Benchmark for ThIrGa (P-62m)

Lattice constant a
- calculated, DFT (r2SCAN): 7.227 Å
- expt.: 7.218 Å (Fe2P type, along a)

Lattice constant c
- calculated, DFT (r2SCAN): 4.088 Å
- expt.: 4.074 Å (Fe2P type, along c)